Computed values

DFT-r2SCAN run on Sc3Rh3Ga8 (Immm) finished: formation energy per atom = -0.69 eV atom⁻¹